Simulation summary

A C atom (in C6H18N3Zr; bonded to 3 H and N; one of 6 alike) of reacted Zr(NMe2)4 (split into C6H18FN3Zr (with F from the slab, with no bond to the surface) and C2H6N (on Si)) on β-Si3N4(0001) slab with 6.0 F and 6.0 NH per nm² on its surface (coverage 0.67 per nm²) was studied in r2SCAN+rVV10 (remark: other products may be lower), where its d(C–H) equals 1.10 Å, its d(C–N) equals 1.45 Å and its height above the topmost non-hydrogen atom of the adsorbate-free surface equals 2.7 Å.

A C atom (in C8H17N2Ni; bonded to 3 H and C; 3.1 Å above the adsorbate-free surface's top heavy atom; one of 4 alike) of the adsorbed product of the step O-H* + Ni(iPr-amd)2 → O-Ni(iPr-amd)* + HiPr-amd (iPr-amd = N,N'-diisopropylacetamidinato) on α-cristobalite SiO2(101) with 4.9 single silanols per nm² (coverage 0.61 per nm²) was studied in r2SCAN+rVV10 (remark: the product may have lower forms), where its d(C–H) equals 1.09 Å and its length of the C–C bond equals 1.52 Å.